First-principles data

Formula  System  Theory  Result
Σ3 (112) symmetric tilt grain boundary about the [1-10] axis in CsCl-type NiAl, with Cu substituting for Al  segregant areal density 4.98 nm^-2  DFT (r2SCAN)  nearest-neighbour Cu–Al spacing (minimum) 2.44 angstrom; nearest-neighbour Cu–Ni spacing (minimum) 2.45 angstrom; Bader charge of the Cu solute -0.35 e; grain boundary expansion relative to the clean boundary, measured along the boundary normal -0.09 angstrom
Σ5 (210) symmetric tilt grain boundary about the [001] axis in L12 Al3Sc, with Cu substituting for Sc  segregant areal density 0.89 nm^-2  DFT (r2SCAN)  nearest-neighbour Cu–Al spacing (minimum) 2.50 angstrom; nearest-neighbour Cu–Sc spacing (minimum) 2.76 angstrom; grain boundary expansion relative to the clean boundary, measured along the boundary normal -0.02 angstrom